Al3Zr intermetallic [I4/mmm], freestanding 0.48-nm-diameter nanowire oriented along the [110] direction, D0₂₃ structure, 6 atoms per repeat unit, composition Al4Zr2, 300 K, current along the wire axis / PBEsol on rescaled r2SCAN geometries (remark: not checked against measurements) / G_ball 1.68 G₀ / ballistic conductance normalised to cross-sectional area 0.716 ×10¹⁵ S/m² / specific ballistic conductance (G/A) divided by its bulk value 1.65 / bulk-normalized conductivity (CRTA, same τ as bulk) 0.758 / majority-spin fraction of the ballistic conductance 31 %